DFT results

GGA-PBEsol gives a Mg-for-Cu substitution ($\mathrm{Mg_{Cu}}$) in SnCu$_{2}$Te$_{3}$ (Cm) (1 in 10) a D(E) averaged from about 0.4 eV below to about 0.4 eV above E$_{F}$ of 0.327 states/eV per atom.

MACE-MPA-0 (machine-learned potential) predicts that Ni$_{2}$PtPdFe$_{3}$ (P-1) has a speed of sound (shear waves, polycrystal) of 2.491 km/s and an elastic Debye temperature θ$_{D}$ of 354.2 K.